We ran r2SCAN+rVV10 on C12H8N2O4Zn in Fdd2 and found that its energy above hull is 208 meV/atom, its cohesive energy is 5.29 eV/atom and its density is 1.87 g/cm³.
We ran r2SCAN+U on Cs1 F6 Mo1 in Immm and found that its site moments (Mo) is 0.53 μB.
When Ni1 Sn3 Sr1 in I4mm is calculated with DFT (r2SCAN), the colour CIELAB (L*) is 82, the colour CIELAB (a*) is -2, the colour CIELAB (b*) is 4 and the colour CIELAB (C*) is 4.
We ran DFT (r2SCAN) on C1 Fe2 P2 Y2 in C2/m and found that its shear modulus is 68.6 GPa, its Young's modulus is 167 GPa, its Poisson ratio is 0.21, its density is 5.62 g/cm³, its hydrostatic bulk modulus is 89.3 GPa and its universal anisotropy index is 1.1.